DFT results

Crystal  System  Theory  Remark  Bond length averaged over the stretching bonds [Å]  k_∥ (Cartesian, interatomic, along the bond) [eV/Å²]  Portion of the band attributable to the stated motion [%]
alpha-cristobalite SiO₂ (101) surface carrying 4.9 × 10¹⁴ single silanols/cm²  band of the Si-O stretch of O bonded to Hf and Si (mixed with the umbrella of SiH3 bonded to O; antisymmetric Hf-O stretch of O bonded to Hf and Si; the lower in wavenumber of 2 such; one mode per cell) at the reacting site after the step Hf-O-H* + SiH3(NiPr2) → Hf-O-SiH3* + HNiPr2 (earlier: HfCl4 binds at O-H and loses Cl as HCl, then H2O replaces the grafted group's Cl with OH, releasing HCl (three times)), 1.6 nm² supercell  r2SCAN+rVV10  the product may have lower forms  1.621  25.9  39